First-principles data

rock-salt yttrium monosulfide / r2SCAN + Boltzmann transport (remark: this method missed its lab check; the mean free path is too short for Boltzmann transport to be reliable) / carrier mean free path of the electrons at 295 K, as the ρλ product over the electron-phonon resistivity 4.23 nm / current-weighted electron mean free path at 295 K 4.30 nm
amorphous mixed oxide of indium, gallium and zinc in the atomic proportions 2:1:2, In atom (bonded to 5 O and 1 H; to 6 O without the defect; 2.16 Å from the defect) at an O vacancy holding two H (charge 0; as two H on metals; the missing O was bonded to 2 In, 1 Ga and 1 Zn; nearest metals Zn at 1.9 Å, In at 2.2 Å, Ga at 2.3 Å, In at 2.6 Å and Zn at 3.1 Å) / r²SCAN (remark: such values missed their lab check, which had only other elements; a learned potential made the glass; includes a lasting rearrangement of the glass) / ¹¹⁵In quadrupolar coupling constant C_Q -221 MHz / asymmetry parameter η of the electric field gradient tensor 0.86
dysprosium-doped Hf$_{0.5}$Zr$_{0.5}$O$_2$, monoclinic P21/c polymorph, 12.5% cation-site substitution, 3.12% of O sites vacant as compensation, stress-free, Hf$_{14}$Zr$_{14}$Dy$_4$O$_{62}$ SQS supercell, one configuration / GGA-PBEsol (remark: not checked against measurements) / total energy difference with respect to the polar Pca2_1 polymorph -28.2 meV per formula unit
RhPb2 [I4/mcm], r2SCAN structure / r2SCAN with spin–orbit coupling / average Fermi velocity 5.38 ×10⁵ m/s
reaction Nb(N(CH3)2)2* → Nb(CH3NCH2)(N(CH3)2)* + H* on Si-terminated NbSi2(10-12) / harmonic transition-state theory on r2SCAN+rVV10//rev-vdW-DF2 (remark: the same calculation in rev-vdW-DF2 missed its lab check on barriers) / log10(k$_1$/s⁻¹), forward step, T = 200 °C 3.1 / log10(k$_1$/s⁻¹), forward step, T = 300 °C 5.0 / log10(k$_1$/s⁻¹), forward step, T = 400 °C 6.3 / lg(k$_{rev}$/s⁻¹) at 300 °C, site-normalised, unit coverages 2.5
one Li atom on a free-standing pristine NbS$_2$ monolayer with the trigonal prismatic 1H structure / r2SCAN+rVV10 on rev-vdW-DF2 geometries (remark: this method missed its lab check; noisy, as this method makes the sheet falsely magnetic) / binding energy at the most stable site, relative to the free atom (positive = bound) 3.67 eV / E$_{TS}$ − E$_{free}$ atom for penetration through the sheet 0.98 eV
clean Si(001)-2×1, strained by −3.0% in its plane, neutral C atom on Si's site, calculated in a cell of 2.22 square nanometers / r2SCAN+rVV10 / Hirshfeld charge of the C atom (in the ninth atomic layer) -0.26 e
wurtzite zinc oxide [P6$_3$mc], pair made of a missing zinc atom and magnesium substituting for zinc ($\mathrm{v_{Zn}}$–$\mathrm{Mg_{Zn}}$), charge 0, spin 1, about C1 symmetry, nucleus: Mg with 4 O at 1.89 to 1.98 Å, part of the defect, 3.33 Å from the atom with the most spin / DD-PBE0 on HSE06 geometries / e²qQ/h for ²⁵Mg -6.20 MHz / Voronoi spin population of the atom -0.001 electrons